Simulation summary

Formula, Symmetry, System, Method, Remark, Result
Ge2Ni2PdRh, "P4mm, no. 99", -, HISS, -, "near-Fermi-level density of states (DOS, window half-width ≈ 0.4 eV) 0.264 states/eV per atom"
tetragonal SiS2, I-42d, "Zn substituting for Si, 1 in 8", MGGAC, -, total magnetization of the cell 2 μ_B; largest atomic spin magnetic moment 0.227 μ_B
RuIr8, -, "(110) film, about 12 Å thick ({100} on the underlying cubic axes)", HSE06, -, "near-Fermi-level density of states (DOS, window half-width ≈ 0.2 eV) 0.759 states/eV per atom"
Co2GeHfSi, "Cmcm, no. 63", -, PBEsol, doubtful: it relaxed to a cell whose proportions differ from the given one's by over 8%, enthalpy of formation -0.66 eV/atom
SrAg2Te2, P-3m1, "(10-11) surface, 10.6 Å film", HSE06, -, average nearest-neighbor distance 2.910 Å; vertical distance between the film's topmost and bottommost nuclei 8.195 Å; shortest nearest-neighbor distance 2.779 Å
(110)-oriented AuMoTi2 surface, "Fm-3m, no. 225", 11.1 Å film, TM, -, "near-Fermi-level density of states (DOS, window half-width ≈ 0.2 eV) 0.826 states/eV per atom"
TaW2B4, Immm, "neutral H interstitial, 35-atom cell, from the pure elements", HSE06, doubtful: it includes the strain energy of another functional's geometry, ΔEf 1.82 eV
(001)-oriented H2PdRb2 surface, "I4/mmm, no. 139", 19.0 Å film, HISS, -, electron affinity (EA) 0.48 eV